DFT results

r2SCAN ΔSCF on r2SCAN+rVV10 geometries gives a surface Al atom (bonded to F and 3 O, and to F of the adsorbate; 3.5 Å below the adsorbate-free surface's top heavy atom) beside reacted MoF6 (turned into F6MoO (with O from the slab, on Al)) on amorphous Al2O3 with 7.2 F per nm² (coverage 0.90 per nm²) (remark: its lab check passed, but had no case like this; one small patch, and a learned potential made the glass; the surface is metastable, as it has a lower form; other products may be lower) an Al 2p3/2 BE shift from the substrate signal of 0.31 eV, an Al 2p3/2 BE shift from the substrate line (initial-state part only) of 0.12 eV and a final-state contribution to the Al 2p3/2 core-level shift relative to the substrate peak of 0.19 eV.
PBEsol ΔSCF on r2SCAN+rVV10 geometries gives an Al atom (bonded to O and 2 C, and to N of the surface) of intact adsorbed AlMe2(OiPr) on (0001) face of AlN with three quarters of its outermost aluminum atoms bound to NH2 and the remainder to NH3 (at a coverage of 1.00/nm²) (remark: not checked against measurements; the slab has an unscreened polarization field) an Al 2p3/2 binding energy shift vs. gaseous dimethylaluminum isopropoxide (reference Al bonded to O and 2 C) of -2.74 eV.